First-principles data

VTe3 (space group Cmcm), (010) surface
functional: r²SCAN+rVV10
surface energy: 0.23 J/m2

CuVO3 (space group #12)
functional: r2SCAN meta-GGA
shear modulus: 32 GPa
Young's modulus: 87 GPa

Ti7C6 (space group #166)
functional: r2SCAN meta-GGA
density: 4.77 g/cm³
energy above competing phases: 68 meV/atom
cohesive energy: 6.96 eV/atom
states at Fermi level: 0.20 per eV per atom

CaMnGeO5 (space group #15)
functional: r²SCAN+U
net magnetic moment: 0.00 μB/atom

magnesium sulphide (MgS) (space group #194), (10-10) surface plane
functional: r2SCAN meta-GGA
ionization energy: 6.10 eV

Ru8B3 (space group #194), slab: large
functional: r2SCAN meta-GGA
adsorption energy of O by r2SCAN: -0.60 eV

TaWB2 (space group #12), (211) surface plane
functional: r2SCAN meta-GGA
remark: on (211), next to B, Ta and W
energy of N2's fragments side by side in r2SCAN: -1.72 eV

Hf12Si13 (space group Pmmn)
functional: r2SCAN meta-GGA
volume: 16.8 Å³/atom

Ba40MoCBi15O15 (space group #8), (10-1) surface plane
functional: r²SCAN+rVV10
surface energy: 0.53 J/m2

Mg3Al (space group #221)
functional: r2SCAN meta-GGA
shear modulus: 28 GPa
Young's modulus: 70 GPa

Sr3AlHO4 (space group I4/mcm)
functional: r2SCAN meta-GGA
volume: 14.1 Å³/atom

Zn4Ta3NF20 (space group #12)
functional: r2SCAN meta-GGA
net magnetic moment: 0.00 μB/atom

Li2CaHf2N4 (space group #166)
functional: r2SCAN meta-GGA
net magnetic moment: 0.00 μB/atom

ZnIn2SnP4 (space group #121)
functional: r²SCAN+rVV10
density: 4.67 g/cm³
energy above competing phases: 7 meV/atom
cohesive energy: 3.38 eV/atom

La2Th3O (space group C2/m)
functional: r2SCAN meta-GGA
formation energy: -0.92 eV/atom

SrSi4O9 (space group #188)
functional: a search for surface states (r²SCAN)
remark: a learned potential puts a cut that couldn't be used 0.57 J/m² lower
computed reach of empty surface states into the gap: 0.44 eV
computed reach of filled surface states into the gap: 1.47 eV
computed part of the gap that surface states fill: 1.91 eV

GdNb2O6 (space group P-1)
functional: r2SCAN meta-GGA
shear modulus: 56 GPa
Young's modulus: 145 GPa

Y4Cd3F18 (space group I-43m)
functional: r2SCAN meta-GGA
mean surface energy of the equilibrium shape: 0.74 J/m²
flatness of the equilibrium shape: 1
elongation of the equilibrium shape: 1
sphericity of the equilibrium shape: 0.97
formation energy of a 5 nm particle: -3.638 eV per atom

Cs5Ge3 (space group P1), (110) surface
functional: r2SCAN meta-GGA
surface energy: 0.10 J/m2

Cu8P2S5 (space group #8), (001) surface plane
functional: r2SCAN meta-GGA
surface energy: 0.17 J/m2

Mo3In (space group #223), (210) surface plane
functional: r2SCAN meta-GGA
surface energy: 2.47 J/m2

Hf8C2O (space group C2/m)
functional: r2SCAN meta-GGA
net magnetic moment: 0.00 μB/atom

Be2HfN2 (space group #194)
functional: r2SCAN meta-GGA
computed band gap: 1.01 eV

Nb12BeAl4BC6 (space group #174)
functional: r2SCAN meta-GGA
formation energy: -0.46 eV/atom

NiFe3O6 (space group #1)
functional: r²SCAN+U
shear modulus: 87 GPa
Young's modulus: 227 GPa

Pt3Si (space group #63), (010) surface plane
functional: r2SCAN meta-GGA
adsorption energy of whole H2O in r2SCAN: -0.42 eV

MgBeF4 (space group #141)
functional: HSE06 hybrid DFT
computed band gap: 10.35 eV

CsHf12B16Sb8 (space group P-3m1)
functional: r²SCAN+rVV10
shear modulus: 35 GPa
Young's modulus: 89 GPa

Ba2C3 (space group #12), (11-1) surface plane
functional: r²SCAN+rVV10
surface energy: 0.68 J/m2

BaMg2I6 (space group #162)
functional: r2SCAN meta-GGA
net magnetic moment: 0.00 μB/atom

Zn3BeS4 (space group P-43m), P on S's site
functional: the study of a defect (r²SCAN+rVV10, against HSE06's band edges, with one trapped carrier's self-interaction removed)
defect's formation energy in mid-gap, under the growth that favours it: 0.54 eV

Rh5AlAs2 (space group #55), no spin
functional: r²SCAN+rVV10
density: 10.06 g/cm³
cohesive energy: 5.31 eV/atom
states at Fermi level: 0.494 per eV per atom